Calculated properties

formula, space group, system, theory, remark, result
clean Mo(110), -, "C atom (bonded to H, 2 C and Ru; one of 2 alike) of intact adsorbed RuCp2, coverage 0.89 × 10¹⁴ cm⁻²", RPBE ΔSCF on r2SCAN+rVV10 geometries, "its lab check passed, but had no case like this; partly dissociated, with a bond stretched by over 18%", "C 1s binding energy (referenced to the Fermi level, calibrated to one measured line) 284.18 eV"
the aqueous oxidation of the Si-H bond of Si(SiH3)2(OH)-H (a cluster model of silicon) by H2O2, -, "3 further explicit waters, etchant at 1 mol/L, an alternative to the lowest path found, one-step oxidation", ωB97M-V/C-PCM//B3LYP-D4, "this method missed its lab check; probably too high, as this functional overestimates saddles with a long O-O bond", Gibbs free energy barrier at 25 °C (largest rise from the reactants or any preceding minimum) 166.8 kJ/mol
amorphous InGaZnO₄ quenched at 3 K/ps, -, "O atom (bonded to 3 Ga and 1 Zn; 2.73 Å from the defect) at interstitial H (charge -1; as H on metal; nearest metals Zn at 1.6 Å, Zn at 1.9 Å, In at 2.5 Å, Zn at 2.7 Å and In at 2.8 Å)", HSE06 on r2SCAN geometries, such values missed their lab check; a learned potential made the glass; usually not the lowest form at this charge; includes a lasting rearrangement of the glass, ¹⁷O quadrupolar coupling constant C_Q -2.82 MHz
clean (100) surface of TiC, -, "reaction HfCl4 → HfCl3* + Cl* at a full inhibitor layer of butanethiol (bound by BuSH → C4H9S* + H*; 2.5 per nm²), less one molecule per cell,, lateral cell area 1.21 nm², under 10 Pa of gas", transition-state theory on r2SCAN+rVV10, not checked against measurements; with estimated vibrations, "Arrhenius parameter Ea for the rate constant from the adsorbed state at 250 °C 1.30 eV; log10 of the forward prefactor in s⁻¹ at 250 °C, with the adsorbed state as the initial state 13.1; log k (base 10, k in s⁻¹) for the surface reaction from the adsorbed state at 250 °C 0.6; log10 of the back-reaction rate constant in s⁻¹ at 250 °C 11.5; log10 of the forward turnover frequency in s⁻¹ at 250 °C, neglecting the reverse reaction 0.6"
reaction Al(CH3)2* → Al(CH3)* + CH3* on Al/Ni-terminated NiAl(110) precovered with 6.4 CH per nm², -, simulation cell of 0.94 nm² in the surface plane, RPBE//rev-vdW-DF2, this method puts whole depositions too far uphill; the layer rearranges into a lower form than its reference; the layer has a lower arrangement that the search missed, ΔEr (each adsorbed species calculated separately) 0.27 eV
solid Sn(OCH2tBu)2, -, "molecules joined by long bonds, space group P1, 2 formula units per primitive cell", rev-vdW-DF2, -, density ρ 1.582 g cm⁻³; lowest zone-center optical phonon frequency 35 1/cm
gas-phase DEA reaction CH₂I + e⁻ → CH₂⁻ + I, -, -, CCSD(T)//ωB97X-D3(BJ), not checked against measurements, thermochemical threshold at 0 K 2.11 eV
gas-phase DEA reaction WCl(NH₂) + e⁻ → W(NH₂)⁻ + Cl, -, -, ωB97M-V//ωB97X-D3(BJ), not checked against measurements; a ground state's spin is unsure, thermochemical threshold at 0 K 3.99 eV
Rh₂Si, "Pnma, #62", Rh self-interstitial, DFT (r2SCAN), not checked against measurements, "activation volume for migration along the a axis -0.2 Å³; effective attempt frequency ν* from the Vineyard formula, a direction 14 THz; magnitude of the imaginary frequency at the saddle point for migration along a 1.1 THz"
SiH3SiH2 adsorbed on Si-terminated C54-TiSi2(111) precovered with 17.6 Ti per nm², -, 1.36 nm² cell, RPBE//rev-vdW-DF2, the same calculation in rev-vdW-DF2 missed its lab check on clean surfaces; an adsorbate has partly split, E_form using SiH₄ gas and H₂ gas as references -2.10 eV; ΔΔE_ads vs. clean surface (positive = weaker binding) -2.23 eV
the reaction ScCl3* + H* → ScCl2* + HCl* on Al/Sc-terminated Al3Sc(111) precovered with 10.3 H per nm², -, 1.16 nm² cell, rev-vdW-DF2, "this method missed its lab check on clean surfaces' barriers; the barrier may be far too high, as the path may not begin at the reactant's lowest pose; the layer rearranges into a higher form than its reference, and a lower one may exist; the saddle is mainly another motion than the bond's breaking", energy barrier measured from the isolated adsorbed reactants 2.52 eV
the aqueous reaction H3PO4 + Ga(OH)2(NH2)(H2O) → NH3 + P(O)(OH)2(OGa(OH)2(H2O)), -, "undissociated molecules at 1 mol/L in pure water, no explicit solvent", ωB97M-V/C-PCM//B3LYP-D4, checked against only a few measurements, free-energy change ΔG from reactants to products at 25 °C -2.4 kJ/mol
amorphous InGaZnO_x (In/Ga/Zn molar ratio 1/1/4), -, "O atom (bonded to 1 Ga and 3 Zn; 2.85 Å from the defect) at interstitial H (charge -1; as H on metal; nearest metals Ga at 1.6 Å, Zn at 2.6 Å, Zn at 2.9 Å, Zn at 3.0 Å and Zn at 3.0 Å)", DFT (r2SCAN), such values missed their lab check; a learned potential made the glass; usually not the lowest form at this charge, ¹⁷O quadrupolar coupling constant C_Q 3.45 MHz; asymmetry parameter of the nuclear quadrupole interaction 0.64
outward diffusion of N at the Si-terminated NiSi2(111) surface, -, "2.0 N atoms/nm², from its most stable site up to 2.58 Å deep to that on the surface", RPBE on rescaled rev-vdW-DF2 geometries, "not checked against measurements; a whole plane shifted sideways, so it may depend on the slab's size", overall activation energy (no ZPE) 0.75 eV
a-SiO₂ slab with 4.1 surface OH per nm², -, "reaction W(CO)6 → W(CO)5* + CO, lateral cell area 1.45 nm², under 10 Pa of gas", transition-state theory on HSE06-D3(BJ)//r2SCAN+rVV10, r2SCAN+rVV10 missed its lab check on sticking probabilities; one patch of a glass that a learned potential made; the slab has a lower form, "log10 of the site-normalized net reaction rate in s⁻¹ at 150 °C, with competing channels neglected -6.7; log10 of the site-normalized net reaction rate in s⁻¹ at 250 °C, with competing channels neglected -5.5; log10 of the site-normalized net reaction rate in s⁻¹ at 350 °C, with competing channels neglected -4.7; log10 of the site-normalized net reaction rate in s⁻¹ at 450 °C, with competing channels neglected -4.1"
Pd at the Mo(001)/TiN(001) coincidence interface, -, "solute coverage 1 atom per 0.79 nm², 8:9 coincidence cell, 45° rotation, TiN strained -0.7% and -0.7%", RPBE, "not checked against measurements; an idealized interface, with no sites tried inside the TiN", energy change on moving the solute from a substitutional site in bulk Mo to the most stable segregation site -2.39 eV